Calculated properties

ThCr2Si2-type Co$_{2}$RbSe$_{2}$(101), film 11.0 angstroms in thickness by DFT (PBEsol) → net magnetization 0.17 μB per atom
intermetallic Pd$_{3}$Al (P4/mbm), Zn on the Pd site (ZnPd) (site 1 of 3), 1-in-24 replacement by DFT (r2SCAN) → density of states N(E) averaged over approximately E$_{F}$ ± 0.4 eV 0.465 states/eV per atom
intermetallic TiRhCoSn (F-43m), In on the Sn site (InSn), 1-in-8 replacement by MACE-MPA-0 (machine-learned potential) (remark: not the ground state) → substitution energy E$_{sub}$ 0.16 eV
ZrHfS$_{2}$Se$_{2}$ (Cm) by sX-LDA → calculated E$_{g}$ (direct) 1.052 eV